At the EAM (force field) level, L12 CuNi₃ shows a mixing energy relative to Ni and Cu in the Fm3̄m structure of 21.25 meV per atom.